formula & system & functional & remark & Eth (thermochemical, 0 K) [eV] \\
\hline
electron-impact ion-pair formation from gas-phase RhS2 giving RhS⁺ and S⁻ & - & PBE0-D3(BJ)//ωB97X-D3(BJ) & not checked against measurements; a ground state's spin is unsure; a species has a lower, rearranged form & 9.40 \\
gas-phase dissociative ionization e⁻ + TaMeCl3 → TaMeCl2 + Cl⁺ + 2 e⁻ & - & ωB97M-V//ωB97X-D3(BJ) & not checked against measurements; a ground state's spin is unsure & 17.63 \\
gas-phase dissociative ionization e⁻ + RuCpEt(CO)2 → RuCp(CO)2⁺ + C2H5 + 2 e⁻ & - & r2SCAN-D4//ωB97X-D3(BJ) & not checked against measurements & 9.10 \\
the gas-phase dissociative electron attachment e⁻ + AlCl(OH2) → Al(OH2) + Cl⁻ & - & B2GP-PLYP-D3(BJ)//ωB97X-D3(BJ) & not checked against measurements; a structure keeps a stray imaginary mode & 1.62 \\
gas-phase electron-impact dissociative ionization e + CaBr2 → CaBr⁺ + Br + 2e & - & ωB97M-V//ωB97X-D3(BJ) & not checked against measurements & 10.27 \\
the gas-phase dissociative electron attachment e⁻ + CF2CFCF2 → C2F3 + CF2⁻ & parent molecule: pentafluoroallyl radical & CCSD(T)//ωB97X-D3(BJ) & not checked against measurements & 3.01 \\
electron-impact ion-pair formation from gas-phase CF2I giving CFI⁺ and F⁻ & - & CCSD(T)//ωB97X-D3(BJ) & not checked against measurements & 10.02 \\
gas-phase negative ion formation via e⁻ + PtH2 → PtH⁻ + H & - & PBE0-D3(BJ)//ωB97X-D3(BJ) & not checked against measurements & 1.63 \\